## Hg2CuTi-type Ti2CoSi
WC results
remark: doubtful: it includes the strain energy of another functional's geometry
formation enthalpy: -0.4 eV per atom

## O6 Sn1 Sr2 Ti1 in P4/m
MACE-MPA-0 (machine-learned potential) results
formation enthalpy: -2.8 eV per atom

## C2 N1 Ta3 V3 in P3
r2SCAN results
formation enthalpy: -0.7 eV per atom

## Cd1 O5 Zn4 in I-4m2
SevenNet-0 (machine-learned potential) results
formation enthalpy: -1.4 eV per atom

## potassium plumbite (K2PbO2) in Immm
MACE-MPA-0 (machine-learned potential) results
formation enthalpy: -1.1 eV per atom

## AuIn3 in P42/mnm
SevenNet-0 (machine-learned potential) results
formation enthalpy: -0.1 eV per atom

## Mn3Ni2Ga7 in C2/c
PBE results
formation enthalpy: -0.1 eV per atom

## InAlSe3 in Cm
SevenNet-l3i5+D3(BJ) (machine-learned potential) results
formation enthalpy: -0.6 eV per atom

## C1 Hf1 N1 Ti1 in P4/mmm
AM05 results
remark: doubtful: it includes the strain energy of another functional's geometry
formation enthalpy: -1.4 eV per atom

## Au1 O6 P1 Zr2 in P4/mmm
MACE-MPA-0 (machine-learned potential) results
formation enthalpy: -1.7 eV per atom

## Au1 Cu2 in I4/mmm
PBEsol results
formation enthalpy: 0.0 eV per atom

## Cr2 F2 O4 S1 in C2/c
PBE+U results
formation enthalpy: -2.2 eV per atom